{"formula": "Sb2STe2", "case": "Bi_Te defect (site 1 of 4) in a sheet, 1 in every 8 substituted", "xc": "HSE06 hybrid DFT", "remark": "doubtful", "vacuum work function [eV]": 5.1}
{"formula": "Fe4CoSi", "case": "(101) film, about 11 Å thick (on the ordered crystal's own axes), with Os for the outermost Fe", "xc": "AM05", "vacuum work function [eV]": 4.7}
{"formula": "rhombohedral PdNiCu2", "sg": "R-3m, rhombohedral", "case": "(11-20) surface, thickness t = 5.2 Å", "xc": "HSE06 hybrid DFT", "remark": "doubtful", "vacuum work function [eV]": 4.2}
{"formula": "orthorhombic BaSrGe3", "sg": "Cmcm, orthorhombic", "case": "(100) surface, thickness t = 9.7 Å", "xc": "optB88-vdW", "vacuum work function [eV]": 1.9}
{"formula": "MgZrZn2", "sg": "P4/mmm", "case": "(110) surface, 4.4 Å film", "xc": "DFT-LDA", "vacuum work function [eV]": 3.1}
{"formula": "VPd11", "sg": "Cmmm", "case": "(010) surface, 17.4 Å film", "xc": "HSEsol", "vacuum work function [eV]": 5.1}
{"formula": "orthorhombic CaLa2Pd", "sg": "Pnma, orthorhombic", "case": "(110) surface, thickness t = 9.0 Å", "xc": "vdW-DF3-opt1", "vacuum work function [eV]": 2.9}
{"formula": "rhombohedral SrMg2Ag2Sn2", "sg": "R-3m, rhombohedral", "case": "(10-10) surface, thickness t = 6.8 Å", "xc": "DFT-LDA", "vacuum work function [eV]": 3.6}
{"formula": "MoPt4", "sg": "I4/mmm", "case": "(110) surface, 3.9 Å film", "xc": "DFT (PBEsol)", "vacuum work function [eV]": 5.4}
{"formula": "rhombohedral Ag2CuAl2", "sg": "R-3m, rhombohedral", "case": "(10-11) surface, thickness t = 9.9 Å", "xc": "DFT (PBEsol)", "vacuum work function [eV]": 4.2}
{"formula": "rhombohedral GeSi8C", "sg": "R3m, rhombohedral", "case": "(11-20) surface, thickness t = 5.6 Å", "xc": "r2SCAN meta-GGA", "vacuum work function [eV]": 5.1}
{"formula": "WAl", "case": "(001)-cut slab, approx. thickness 11 Å, Ni instead of the outermost Al", "xc": "r2SCAN meta-GGA", "vacuum work function [eV]": 4.2}
{"formula": "tetragonal RuIr3", "sg": "P4/mmm, tetragonal", "case": "(110) surface, thickness t = 9.5 Å", "xc": "r2SCAN meta-GGA", "vacuum work function [eV]": 5.4}
{"formula": "monoclinic Sr5Sn2", "sg": "C2/c, monoclinic", "case": "(001) surface, thickness t = 12.6 Å", "xc": "DFT (PBEsol)", "vacuum work function [eV]": 3.1}
{"formula": "YScGe2", "sg": "Pmc21", "case": "(010) surface, 5.6 Å film", "xc": "HSE06 hybrid DFT", "vacuum work function [eV]": 3.3}
{"formula": "trigonal MgY2Rh3", "sg": "P-3m1, trigonal", "case": "(10-10) surface, thickness t = 8.1 Å", "xc": "DFT (PBEsol)", "vacuum work function [eV]": 3.5}
{"formula": "trigonal GeP (germanium phosphide)", "sg": "P-3m1, trigonal", "case": "2D slab, 3-layer slab", "xc": "DFT-LDA", "vacuum work function [eV]": 4.8}
{"formula": "P", "case": "O substituting for P in a sheet, 1 in 48", "xc": "r2SCAN+D4", "remark": "doubtful", "vacuum work function [eV]": 4.9}
{"formula": "tetragonal NbCu2Zn3", "sg": "P4/mmm, tetragonal", "case": "(110) surface, thickness t = 6.0 Å", "xc": "DFT-LDA", "vacuum work function [eV]": 4.3}
{"formula": "Pb6Se5Te", "sg": "C2/m", "case": "(010) surface, 6.5 Å film", "xc": "DFT (PBEsol)", "vacuum work function [eV]": 4.3}
{"formula": "orthorhombic V2Ru", "sg": "Cmcm, orthorhombic", "case": "(001) surface, thickness t = 8.4 Å", "xc": "DFT (PBEsol)", "vacuum work function [eV]": 4.8}
{"formula": "Hf3Pd2NiGaAl2", "sg": "Amm2", "case": "(010) surface, 12.2 Å film", "xc": "r2SCAN meta-GGA", "vacuum work function [eV]": 4.1}
{"formula": "hexagonal TaCu2", "sg": "P6/mmm, hexagonal", "case": "(11-20) surface, thickness t = 6.3 Å", "xc": "HSE06 hybrid DFT", "vacuum work function [eV]": 4.9}
{"formula": "MnTe2", "sg": "P-3m1", "case": "sheet, 1 layer", "xc": "HSE06 hybrid DFT", "vacuum work function [eV]": 5.0}